crystal & space group & case & functional & remark & result \\
\hline
Al3 Sc1 & Pm-3m & isolated [110] wire in vacuum, 1.55 nm in diameter,, modeled as a periodic Al$_{48}$Sc$_{16}$ cell of 64 atoms & RPBE on rescaled r2SCAN geometries & this method missed its lab check on elements' work functions & work function 3.84 eV \\
pseudomorphic Ru/TiC(100) with a clean substrate surface & - & 2 atomic layers thick & r2SCAN+rVV10 & - & work function 4.69 eV; shortest distance from the first layer to substrate C 2.01 Å; Bader charge per atom of the first layer 0.00 e; magnitude of the top layer's Hirshfeld spin moment per atom 1.33 μB; top layer's d-band centre relative to the Fermi level -1.45 eV \\
N-covered Al(110) at a coverage of 2.2 N atoms/nm², starting from the clean surface & - & 0.90 nm² slab cell & rev-vdW-DF2//r2SCAN+rVV10 & a rebuilt layer, which a real surface needn't reach; r2SCAN+rVV10 missed its lab check on level shifts & work function 4.24 eV; change in work function from the unmodified surface -0.02 eV \\
one Li adatom on free-standing graphene containing a V3 triple vacancy & - & landing site, 69 atoms in the sheet supercell & r2SCAN+rVV10 & - & work function (on the atom's side) 4.59 eV \\
clean Mo(110) surface & - & full inhibitor layer of chlorotrimethylsilane (bound by SiMe3Cl → SiC3H9* + Cl*), 1.54 nm² slab cell, inhibitor loading 2.0 molecules/nm² & r2SCAN+rVV10 & its electronic state is in doubt & work function 3.57 eV \\
one Al atom on free-standing graphene with a six-atom hole (one ring) whose 6 rim atoms each carry one F & - & where it lands, in a periodic sheet of 72 atoms & r2SCAN+rVV10 & - & work function (on the atom's side) 4.13 eV \\
Al(CH$_{3}$) adsorbed on Al-terminated θ-CuAl$_{2}$(001) & - & slab cell with a surface area of 1.46 nm² & rev-vdW-DF2 & the surface itself rearranges; lies above a mixture of thinner and denser layers in rev-vdW-DF2 & work function (2.7 per nm²) 4.46 eV; mean Bader charge per adsorbate (2.7 per nm²) 0.24 e; work function (4.1 per nm²) 4.37 eV; mean Bader charge per adsorbate (4.1 per nm²) 0.31 e \\
adlayer of EtCp on Rh(111) & - & slab cell with a surface area of 1.57 nm² & rev-vdW-DF2 & - & work function (0.6 per nm²) 4.64 eV; mean Bader charge per adsorbate (0.6 per nm²) -0.10 e; work function (1.3 per nm²) 4.13 eV; mean Bader charge per adsorbate (1.3 per nm²) -0.17 e; work function (1.9 per nm²) 3.77 eV; mean Bader charge per adsorbate (1.9 per nm²) -0.21 e \\
NiSi2 & Fm-3m & free-standing 2.18 nm thick (111) film, 21 atomic layers, both faces Si-terminated and cut 0.78 Å above the next Ni layer & PBEsol on rescaled r2SCAN geometries & this method missed its lab check on elements' work functions & work function 4.56 eV \\
B-covered Ni(111) surface (atomic B adlayer) & - & slab cell with a surface area of 0.85 nm² & rev-vdW-DF2 & the surface itself rearranges; lies above a mixture of thinner and denser layers in rev-vdW-DF2 & work function (4.7 per nm²) 4.99 eV; mean Bader charge per adsorbate (4.7 per nm²) -0.06 e \\
atomic Cl overlayer on the N-Ti co-terminated (100) face of TiN & - & slab cell with a surface area of 1.07 nm² & rev-vdW-DF2 & - & work function (7.5 per nm²) 6.25 eV; mean Bader charge per adsorbate (7.5 per nm²) -0.49 e; work function (9.3 per nm²) 6.25 eV; mean Bader charge per adsorbate (9.3 per nm²) -0.45 e; work function (11.2 per nm²) 6.03 eV; mean Bader charge per adsorbate (11.2 per nm²) -0.45 e \\
coherently strained Ta on W(110) & - & 1-monolayer film & r2SCAN+rVV10 & - & work function 4.99 eV; shortest distance from the first layer to substrate W 2.76 Å; Bader charge per atom of the first layer 0.15 e; magnitude of the top layer's Hirshfeld spin moment per atom 0.00 μB; top layer's d-band centre relative to the Fermi level 1.09 eV \\